DFT results

interface-adjacent O vacancy in the Al$_2$O$_3$/In$_{0.5}$Ga$_{0.5}$As(001) heterostructure with a cation-terminated In$_{0.5}$Ga$_{0.5}$As surface, 1.0 Å into the amorphous Al2O3 from interface 1, the upper cation-terminated (001) face of In0.5Ga0.5As against Al2O3, total charge +2, reaction: H in the O vacancy + H on a nearby anion → the vacancy + H2; r2SCAN + harmonic transition-state theory (remark: one path at one site in one model; only H's modes are counted; no tunnelling; not checked against measurements); H/D KIE for the forward step at 125 °C 2.9; H/D KIE for the forward step at 400 °C 2.1; KIE (k$_H$/k$_D$) of the reverse reaction at 125 °C 2.0; KIE (k$_H$/k$_D$) of the reverse reaction at 400 °C 1.9
N dangling bond (backed by two Ga and one Al) near the interface of SiO$_2$ on the polar faces of Al$_{0.25}$Ga$_{0.75}$N, 0.8 Å into the Al0.25Ga0.75N from interface 2, the N face, (000-1), of Al0.25Ga0.75N against SiO2, total charge 0, reaction: N-H + H′2 → N-H′ + HH′; r2SCAN + harmonic transition-state theory (remark: one path at one site in one model; only H's modes are counted; no tunnelling; not checked against measurements); H/D KIE for the forward step at 125 °C 2.4; H/D KIE for the forward step at 400 °C 2.3; KIE (k$_H$/k$_D$) of the reverse reaction at 125 °C 2.4; KIE (k$_H$/k$_D$) of the reverse reaction at 400 °C 2.3